crystal; symmetry; case; theory; remark; result
the reaction Ni(CH2CHCH2)(Cp)* → Ni(CH2CHCH)(Cp)* + H* on Ni-terminated δ-Ni2Si(100) (axes b < a < c) precovered with 2.9 N(CH3)2 per nm²; -; 1.05 nm² cell; harmonic transition-state theory on optB88-vdW//rev-vdW-DF2; "the same calculation in rev-vdW-DF2 missed its lab check on clean surfaces' barriers; the layer rearranges into a higher form than its reference, and a lower one may exist; an adsorbate's ring lies on the surface, and has nearly left its metal; the surface itself rearranges; may be too fast, as any rise to the separated fragments isn't counted"; "log10(k_f/s⁻¹) at 200 °C 6.6; log10(k_f/s⁻¹) at 300 °C 7.8; log10(k_f/s⁻¹) at 400 °C 8.6"
MoO2(acac)2* → MoO(acac)2* + O* on the Mo(110) surface carrying 4.6 adsorbed H per nm²; -; 1.75 nm² cell, acac: acetylacetonate; rev-vdW-DF2; this method missed its lab check on clean surfaces' barriers; transition-state energy referenced to the vapour-phase reactant -5.71 eV
α-cristobalite SiO2(101) with 4.9 single silanols per nm²; -; reaction O-H* + SnMe4 → O-SnMe3* + CH4 (first ligand exchange), 1.63 nm² cell; RPBE//r²SCAN+rVV10; not checked against measurements; "initial-state adsorption energy ΔE_ads (negative if energetically favourable) 0.27 eV; ΔE_rxn (separated reactants → separated products) -0.69 eV; ΔE (separated reactants → adsorbed products, before desorption) -0.54 eV; desorption energy E_des of the gaseous product -0.15 eV"
surface reaction HCOOH* → CHOH* + O* over Rh(111) in the presence of 1.9 adsorbed acac groups per nm²; -; 1.57 nm² cell, acac: acetylacetonate; rev-vdW-DF2; "this method missed its lab check on clean surfaces' barriers; the barrier may be too high, as the path starts above the reactants' lowest state; the clean surface's value is doubtful; the clean surface's cell may differ in width"; TS energy shift, covered minus clean surface, gas-referenced 0.02 eV
aluminum nitride (AlN); #186; ordered alloy with tellurium at a site fraction x = 1/8 on the nitrogen sublattice, B4 parent lattice, cell formula Al8N7Te, cell symmetry P3m1, total charge 0, tensile axis [0001], uniaxial stress conditions; r²SCAN; the structure may change to another form before the highest stress; "true axial stress σ_t under 9.4% tensile strain 22.3 GPa; true axial stress σ_t under 10% tensile strain 14.3 GPa; true axial stress σ_t under 12.5% tensile strain 18.6 GPa; true axial stress σ_t under 15% tensile strain 22.1 GPa; true axial stress σ_t under 17.5% tensile strain 24.4 GPa; true axial stress σ_t under 19% tensile strain 24.7 GPa"
unsupported (001) nanosheet comprising 4 cationic layers of orthorhombic Pca21-HfO2; -; [001] polar axis, 1×2 in-plane supercell, 1 extra O²⁻ on the positive surface and 1 missing from the negative surface per 52 Å²; r²SCAN+rVV10; "the same calculation in HSE06 missed its lab check; it may have no barrier to the lower form; only metastable; the k-mesh can miss a band edge"; "depth of the bulk valence band maximum below the vacuum level of the positive polar face 7.29 eV; ionisation energy from the bulk band edge (polarisation's negative face) 8.17 eV"
NbCl5 adsorbed on Si-terminated NbSi2(10-12) precovered with 3.3 N(CH3)2 per nm²; -; 1.53 nm² cell; rev-vdW-DF2; "the layer rearranges into a higher form than its reference, and a lower one may exist; the search may have missed a lower arrangement of the layer"; "net atoms-in-molecules (AIM) charge of the adsorbate -1.48 e; adsorbate-induced work function change 0.75 eV; highest-frequency harmonic mode of the adsorbate 319 cm^-1"
reaction [Cr(C2H3O2)(H2O)5]²⁺ ⇌ [Cr(C2H3O2)(OH)(H2O)4]⁺ + H⁺ in aqueous solution; -; ligand, in any protonation state: acetate; ωB97M-V/SMD//B3LYP-D4 with 12 explicit outer waters; "this method missed its lab check; the method's mean absolute error on like measurements is 1.6 log units"; "pKa (25 °C) 4.0; standard Gibbs energy of reaction (Δ_rG°) at 25 °C 22.6 kJ mol⁻¹"
loss of one H atom from adsorbed CH2CC to the Co/Si-terminated CoSi2(110) surface, leaving CHCC* and H*; -; -; r²SCAN+rVV10//rev-vdW-DF2; the same calculation in rev-vdW-DF2 missed its lab check; forward activation barrier from the adsorbed reactant 0.66 eV
amorphous Ga-Zn-O with Ga:Zn = 1:1; -; "Ga atom (with a share of the trapped electrons; neighbours O at 1.87, 1.89 and 2.10 Å; nearest metal Ga at 2.55 Å; 1.47 Å from the defect) at an O vacancy (charge 0; the missing O was bonded to 2 Ga and 1 Zn; nearest metals Ga at 1.5 Å, Ga at 1.7 Å, Ga at 3.5 Å, Ga at 3.6 Å and Zn at 3.6 Å)"; r²SCAN; "such values missed their lab check; a learned potential made the glass; includes a lasting rearrangement of the glass; the sign means little, as η is near 1"; "⁷¹Ga quadrupolar coupling constant C_Q 33.1 MHz; η (EFG) 0.88"
decomposition of SiCl2* to SiCl* + Cl* over silicon-terminated Mo3Si(110) with preadsorbed carbon (8.9 atoms/nm²); -; supercell area of 1.35 nm²; rev-vdW-DF2; "this method missed its lab check on clean surfaces' barriers; the saddle has no imaginary mode on a rigid slab; the surface itself rearranges; may include a further rebuilding of the surface; any barrier to entering the layer is left out"; transition-state energy referenced to the vapour-phase reactant -1.49 eV
the reaction Ni(tmeda)(C2H5)Cl* + H* → Ni(tmeda)Cl* + C2H6* on Al-terminated NiAl(100); -; tmeda: tetramethylethylenediamine; rev-vdW-DF2; an earlier saddle may be higher; "TS Ni···C distance (bond cleavage) 2.92 Å; C-H separation at the saddle point for the nascent bond 1.49 Å; magnitude of the imaginary vibrational wavenumber at the saddle point, slab kept rigid 1287 cm^-1; transition-state net Bader charge of the adsorbate -2.46 e; ΔZPE‡ (forward) -0.05 eV"
reaction Ru(C2H5)Cp(CO)2* → Ru(C2H5)Cp(CO)* + CO* on Ru(10-15) precovered with 1.8 (Cp) per nm²; -; supercell area of 1.69 nm²; optB88-vdW//rev-vdW-DF2; "the same calculation in rev-vdW-DF2 missed its lab check on clean surfaces' barriers; it binds differently on the clean surface"; TS energy shift, covered minus clean surface, gas-referenced -0.02 eV
β-silicon nitride; -; Al–C defect pair (Al_Si–C_Si), total magnetic moment 1 μB for q = -2 and 0 μB for q = -3; HISS; "the pair isn't bound at some charges; such values missed their lab check"; "relaxation energy in charge state -2, from the equilibrium geometry of charge state -3 2.08 eV; Huang–Rhys factor for lattice relaxation after the charge-state change -3 → -2, evaluated in charge state -2 39; accepting-mode phonon energy ħΩ for charge state -2, along the -2/-3 configuration coordinate 51 meV; relaxation energy in charge state -3, from the equilibrium geometry of charge state -2 1.97 eV; Huang–Rhys factor for lattice relaxation after the charge-state change -2 → -3, evaluated in charge state -3 22; accepting-mode phonon energy ħΩ for charge state -3, along the -2/-3 configuration coordinate 85 meV"
WO3; P21/c; Cd on W's site; HSE; a charge may not be stable; "ZPL (e⁻ capture at q = +1) 1.72 eV; reorganisation energy λ for electron capture by a centre of charge +1 1.50 eV"
the aqueous cleavage of the Si-Si bond of SiH2-Si on an edge of a ten-atom cage cut from silicon and capped with H, as on a (100) face (a cluster model of silicon) by OH⁻ with N(CH3)4⁺; -; 3 further explicit waters, etchant at 1 mol/L, its parts already together, associative path; ωB97M-V/SMD//B3LYP-D4; this method missed its lab check; "relative electronic energy of the pre-reactive complex (separated reactants set to zero) -32.0 kJ mol⁻¹; ΔE_elec of TS1 (Si-O formation) vs. separated reactants -29.9 kJ mol⁻¹; electronic energy of formation of the first intermediate (adduct) from the isolated reactants -61.8 kJ mol⁻¹; ΔE_elec of INT2 (bond broken, new group on the center) vs. separated reactants -65.4 kJ mol⁻¹; electronic energy of the third transition state (hydrogen transfer) with respect to the separated reactants -39.0 kJ mol⁻¹; ΔE_elec of the product complex vs. separated reactants -118.0 kJ mol⁻¹"
second intermediate (IM2) in Si-N bond cleavage by H3PO4(aq) in silicon nitride modeled as the cluster SiF3-N(SiH3)2; -; "4 further explicit waters, etchant at 1 mol/L, associative path; at this point: adduct"; ωB97M-V/SMD//B3LYP-D4; -; "Wiberg bond order between the central Si and the leaving N 0.46; IAO-derived charge of the silicon center 2.00 e; leaving N atom charge (IAO) -1.11 e; bond order (Wiberg) of the new Si–O linkage 0.66"
reaction Cu(hfac)(vtms)(g) + 2 Al(CH3CH(CH2)CH3)3(g) → CuAl2(s) + vtms(g) + 19/8 CH3C(CH2)CH3(g) + 13/2 CH2CCH2(g) + 2 H2O(g) + 6 HF(g); -; hfac: hexafluoroacetylacetonate, vtms: vinyltrimethylsilane, SiC5H12; CCSD(T) with measured sublimation enthalpies and rev-vdW-DF2's formation energy of the solid; -; change in enthalpy on reaction, ΔH, at 298 K 11.64 eV
substitutional carbon (C_O) near the interface in an amorphous SiO2-on-InGaZnO4 stack, both layers amorphous; -; at a depth of 1.7 Å in amorphous InGaZnO4 from interface 1; TASK; "one site in one model; the glass itself may hold the carrier; includes a wider rearrangement of the stack; the same calculation in HSE06 missed its lab check"; E(+2/-1) − E_V, with E_V of amorphous InGaZnO4 1.99 eV
CH2CHCHO(a) → CH2CHCO(a) + H(a) on the Ni(111) facet; -; -; RPBE//rev-vdW-DF2; -; "forward activation barrier from the adsorbed reactant 0.60 eV; transition-state energy referenced to the vapour-phase reactant 0.11 eV"
single W interstitial in borosilicate glass containing four B per 15 Si atoms; -; defect charge 0, energetically preferred site of each cell, arithmetic mean over cells; PBEsol on r²SCAN geometries; "not checked against measurements; the glass is a bond-switching model"; "dissolution energy relative to bulk W 5.69 eV; incorporation energy relative to an isolated W atom -3.46 eV"
amorphous InGaZnO_x (In/Ga/Zn molar ratio 2/3/1); -; "O atom (bonded to 2 In and 1 Ga; to 1 In, 1 Ga and 1 Zn without the defect; 2.42 Å from the defect) at an O vacancy (charge +2; the missing O was bonded to 3 In; nearest metals In at 2.2 Å, In at 2.4 Å, In at 2.7 Å, Ga at 2.8 Å and Zn at 3.3 Å)"; HSE06 on r²SCAN geometries; "such values missed their lab check; a learned potential made the glass"; ¹⁷O quadrupole coupling constant (C_Q) 6.42 MHz
gas-phase dissociative ionization e⁻ + TeMe(OSiMe3) → Te(OSiMe3)⁺ + CH3 + 2 e⁻; -; -; ωB97M-V//ωB97X-D3(BJ); not checked against measurements; reaction threshold energy from thermochemistry at 0 K 10.15 eV
reaction WO2Cl2(g) + 8/3 BH3(g) → W(s) + 2/3 BCl3(g) + 2 BH2OH(g) + H2(g); -; -; r²SCAN+rVV10//rev-vdW-DF2; this method missed its lab check, putting depositions too far uphill; "reaction energy (electronic) -3.88 eV; reaction free energy at 200 °C with each gas at 1 bar -3.54 eV; reaction free energy at 300 °C with each gas at 1 bar -3.51 eV; reaction free energy at 400 °C with each gas at 1 bar -3.48 eV"
Si-N bond breaking in silicon nitride (modeled by the cluster Si(OH)3-NH2) by an aqueous F⁻/NH4⁺ etchant; -; 3 more H2O in the explicit shell, preassociated etchant at 1 mol/L, a further (second) alternative to the lowest route, associative; DLPNO-CCSD(T)/CBS//B3LYP-D4 plus ωB97M-V/SMD solvation; "this method missed its lab check; ωB97M-V's Si-N barriers are far below those from measured etch rates"; Δ‡G at 25 °C (greatest increase from the reactants or any preceding local minimum) 47.6 kJ mol⁻¹
Sr:HfO2 in the antipolar Pbca phase, 6.25 cation% Sr, with compensating V_O on 3.12% of O sites; -; in-plane cell vectors of the polar phase's (111) plane scaled by 0% biaxial strain, own orientation of lowest energy, one special quasi-random Hf30Sr2O62 cell; DFT-LDA; not checked against measurements; "shortest axis of the pseudocubic unit cell 4.980 Å; intermediate pseudo-cubic cell parameter 5.073 Å; long-axis lattice parameter of the pseudocubic cell 5.200 Å"
gaseous WO(NEt2)2; -; name: bis(diethylamido)oxotungsten; ωB97M-V//ωB97X-D3(BJ); not checked against measurements; adiabatic ionization energy 6.21 eV
tantalum nitride (TaN); #187; vacancy-mediated Os diffusion, substitutional on the Ta site, paired with V_Ta; r²SCAN; this method missed its lab check; activation energy of diffusion at a fixed vacancy concentration 2.36 eV
bilayer of BiTeBr (Te-Bi-Br from the bottom) in AbC AbC stacking; -; stacking written from the bottom layer up, anion sites capitalized; r²SCAN+rVV10; not checked against measurements; "E_VBM − E_vac (top-side vacuum, k at 0.24 of Γ→K) -6.752 eV; fraction of the VBM probability density in layer 1 from the bottom 5 %; fraction of the VBM probability density in layer 2 from the bottom 95 %; CBM at Γ vs. vacuum (top surface) -5.556 eV; fraction of the CBM state localized on layer 1 from the bottom 93 %; fraction of the CBM state localized on layer 2 from the bottom 7 %"
one additional O atom incorporated in an amorphous Mo36Si18N46 matrix; -; single supercell, highest transition state along the optimal percolating route, d(Si) = 1.77 Å, d(Mo) = 2.04, 2.14, 2.37, 2.51, 2.61 Å, no ZPE; PBEsol on rescaled r²SCAN geometries; "not checked against measurements; for H in metallic glasses such barriers are mostly above the measured ones; a learned potential made the glass"; per-atom permeation barrier with respect to gaseous triplet O2 -0.28 eV
perovskite SrTiO3 with 2 Pb for Sr in 8 formula units; -; one quasi-random cell, stress-free, space group Pm, pseudocubic axes a ≤ b ≤ c; DFT-LDA; "not checked against measurements; omits the quantum motion that keeps real SrTiO3 non-polar; includes local shifts around the defects"; "average polar displacement of Ti along a 0.000 Å; average polar displacement of Ti along b 0.054 Å; site-averaged Ti polar displacement δ_c 0.076 Å"
In0.5Ga0.5As(110) slab, initially bare, with Cl surface coverage of 11.0 atoms per square nanometre; -; 1.46 nm² supercell; r²SCAN+rVV10; "a rebuilt layer, which a real surface needn't reach; from a provisional projection; the alloy is an ordered stand-in"; "⟨ICOHP⟩ of intact Ga–As back bonds, before modification, surface Ga sites taking up 2 added Cl -5.36 eV; mean ICOHP of the intact Ga–As back bonds after modification, for surface Ga bonded to 2 added Cl -4.83 eV"